{"compound": "B₄C", "space_group": "Cm", "system": "interstitial phosphorus atom", "method": "HSE06", "nearest-neighbour P–B distance, charge state +1 [angstrom]": 1.84}